Simulation summary

When YZr3N4 (space group Pm-3m, no. 221) is calculated with r2SCAN, the magnetic moment is 0.0 μB/atom.

We ran r2SCAN on Ca3Ga2Sn2 (space group Immm, no. 71) and found that its formation energy is -0.7 eV/atom.

We ran HSEsol on Cs7RbHg4Ge4Te16 (space group F222) and found that its density is 5.82 g/cm³ and its energy above competing phases is 7 meV/atom.

We ran r2SCAN+U on BaCoO2 (space group P3121, no. 152) and found that its density is 5.63 g/cm³ and its energy above competing phases is -2 meV/atom.

We ran r2SCAN+U on AgTaWO6 (space group Ima2, no. 46) and found that its volume is 15 Å³/atom.

We ran HSE06 with independent particles, at long wavelengths on ZnAl2GeN4 (space group I-42m, no. 121) (wavelength: 589) and found that its long-wave refractive index by independent particles on HSE06's bands is 2.09 and its long-wave birefringence by independent particles on HSE06's bands is 0.009.

We ran r2SCAN+U on CdNi2TeO6 (space group R3, no. 146) and found that its formation energy is -1.3 eV/atom.

We ran the study of doping limits (r2SCAN, against HSE06's band edges) on orthorhombic samarium aluminate and found that its n-type doping limit below the conduction-band bottom is 0.74 eV and its p-type doping limit above the valence-band top is 0.90 eV.